ZrW2Mo2C5 (P3m1, #156) was studied in SCAN, where its mean atomic volume equals 10.8 Å3/atom.
Within r²SCAN-L, MgScCu3Ag (R3m, #160) is found to have a density of electronic states g(E) within roughly 0.4 eV on either side of the Fermi level of 0.516 states/eV per atom and a MgScCu4–MgScAg4 mixing energy (F-43m endmembers as reference) of 33.99 meV/atom.
Within r2SCAN, Ba4Mg2Sb3As (Cm, #8) is found to have a mean first-shell distance ⟨R⟩ for the Ba site of 3.551 Å.
Cu4SnSiS6 (Cm, #8) was studied in MACE-MPA-0 (machine-learned potential), where its shear sound speed (polycrystalline) equals 2.435 km s⁻¹ and its Debye temperature from elastic constants equals 303.9 K.